DFT results

## Ba2YbBiO6 [R-3], neutral interstitial H atom (H_{i}), 30-atom cell
DFT-r2SCAN results
max. displacement of host atoms: 0.316 Å

## SnSi11 [P31m], neutral interstitial Si (Si_{i}), 36-atom cell
DFT-r2SCAN results
max. displacement of host atoms: 0.069 Å

## RuPtO4 [P21/c], neutral interstitial B atom (B_{i}), 24-atom cell
DFT-r2SCAN results
max. displacement of host atoms: 0.441 Å

## SrSnF6 [P312], neutral interstitial Li atom (Li_{i}), 24-atom cell
DFT-r2SCAN results
max. displacement of host atoms: 0.252 Å

## half-Heusler YbPdBi, neutral antisite Yb on the Bi sublattice (YbBi), 24-atom cell
DFT-r2SCAN results
max. displacement of host atoms: 0.103 Å

## ordered Sn0.25Si1.25Ge0.5C [Pm], neutral Si vacancy (VSi) (site 2 of 5), 24-atom cell
DFT-r2SCAN results
max. displacement of host atoms: 0.369 Å

## Pb2CdSn3S6 [P-1], neutral Sn interstitial, 36-atom cell
DFT-PBEsol results
max. displacement of host atoms: 0.960 Å

## PdNi3In6 [P3m1], neutral C interstitial, 30-atom cell
DFT-r2SCAN results
max. displacement of host atoms: 0.677 Å

## Na5H4F [R-3m], neutral H interstitial, 30-atom cell
DFT-r2SCAN results
max. displacement of host atoms: 0.500 Å

## ordered GaAs0.75Sb0.25 [I-42m], neutral interstitial Sb (Sb_{i}), 32-atom cell
DFT-r2SCAN results
max. displacement of host atoms: 1.519 Å

## Ag6Cu [I4/mmm], neutral N interstitial, 35-atom cell
DFT-r2SCAN results
max. displacement of host atoms: 0.380 Å

## CsRbAuP [P21/m], neutral H interstitial, 32-atom cell
DFT-r2SCAN results
max. displacement of host atoms: 0.182 Å